Calculated properties

We ran r2SCAN+rVV10 on a loss peak (mostly the Si-H stretch of SiH bonded to three Si) in the infrared difference spectrum (after less before, reacting groups only, field normal to the surface, 20 cm-1 line width) of the step Si-H* + BCl3 → Si-BCl2* + HCl on Si(100)-(2×1), with one H on each dimer atom (1.2 nm² cell) (remark: not checked against measurements; this method's intensities are noisy on Si and Ge, and weak ones by twofold or more; the product may have lower forms) and found that its magnitude of the negative IR difference peak per cell, as the intensity of one line of equal height is 17 km/mol.
When (dimethylamino)trimethylsilane adsorbed on amorphous Ta2O5 with 4.7 OH/nm² (1.27 nm² of surface per supercell) is calculated with transition-state theory on rev-vdW-DF2//r2SCAN+rVV10 (remark: not checked against measurements; one patch of a glass that a learned potential made; the slab has a lower form), the Arrhenius E_des for intact molecular desorption at 250 °C is 0.94 eV, the 150 °C rate constant for desorption as the intact molecule, as log10(k/s⁻¹) is 8.8, the 250 °C rate constant for desorption as the intact molecule, as log10(k/s⁻¹) is 11.0 and the 350 °C rate constant for desorption as the intact molecule, as log10(k/s⁻¹) is 12.4.
When CF on fluorinated α-Al2O3(0001) with 15.3 bridging F/nm² (coverage 0.73 per nm², reacted: CF2 (with F from the surface, on Al)) is calculated with r2SCAN+rVV10 (remark: not checked against measurements; other products may be lower), the energy change on reactive adsorption of the gas-phase molecule (negative if exothermic) is -0.24 eV.
We ran PBEsol ΔSCF on HSE06 geometries on a Si atom (bonded to 4 O at 1.62 to 1.64 Å; 2.4 Å into the amorphous SiO2 from the Si/SiO2 interface at the channel's lower face) in a stack of Hf0.5Zr0.5O2-on-SiO2 dielectric stack on the (001) surface of silicon (remark: atoms' shifts narrowly missed their lab check; one small model of the interface; the frozen core made Si's shifts 12% too large in test molecules; includes this model's interface dipole) and found that its Si 2p binding energy shift relative to the average inside the Si layer is 3.57 eV, its Si 2p BE shift due to initial-state effects, relative to the average BE inside the Si is 1.61 eV and its final-state screening component of the Si 2p XPS shift from the mean line in the bulk-like region of the Si is 1.96 eV.
When Fe on the Ga site paired with H in an interstitial position in wurtzite GaN (charge 0, spin 2, about Cs symmetry, nucleus: Ga with 4 N at 1.93 to 1.96 Å, 2.75 Å from the atom with the most spin, mean of 2 alike) is calculated with DD-PBE0 on HSE06 geometries, the CQ(⁶⁹Ga) is -7.13 MHz and the spin density integrated over the atom's Voronoi cell is 0.002 electrons.
When a surface W atom (bonded to 10 W, and to 2 C of the adsorbate; 0.1 Å above the adsorbate-free surface's top heavy atom; one of 2 alike) beside intact adsorbed aniline on bare W(110) surface (surface coverage 0.88 nm⁻²) is calculated with PBEsol ΔSCF on r2SCAN+rVV10 geometries (remark: its lab check passed, but had no case like this), the BE(W 4f7/2) relative to the Fermi edge with single-line experimental calibration is 31.28 eV and the W 4f7/2 CLS relative to the substrate component is -0.12 eV.
We ran LDA on ZrO2:(Gd,Ta) in the polar Pca2₁ phase, on 6.25% and 6.25% of cation sites respectively (zero stress, single Zr28Gd2Ta2O64 SQS, lowest-energy unconstrained switching path found, 32 f.u. reversed) (remark: not checked against measurements; its saddle is one of uniform reversal) and found that its ferroelectric switching energy barrier is 26.5 meV per formula unit.
We ran ωB97M-V/SMD//B3LYP-D4 on the aqueous reaction Si(NH2)2F-NHSiH3 + NH2O⁻ (Si–N scission, SiN_x cluster model) (extra explicit waters: 3, etchant: 1 M, mechanism: associative) (remark: this method missed its lab check) and found that its electronic energy of the pre-reaction complex with respect to the separated reactants is -36.1 kJ mol⁻¹, its electronic energy of the Si–O bond-forming first transition state with respect to the separated reactants is -17.8 kJ mol⁻¹, its electronic energy ΔE of the first intermediate (an adduct) with the separated reactants as zero is -98.1 kJ mol⁻¹, its ΔE_elec of the H-transfer transition state TS2 vs. separated reactants is -62.6 kJ mol⁻¹, its ΔEel(separated reactants → adduct IM2) is -88.3 kJ mol⁻¹ and its electronic energy of the third transition state (formation of the Si–O bond) with respect to the isolated reactants is -34.8 kJ mol⁻¹.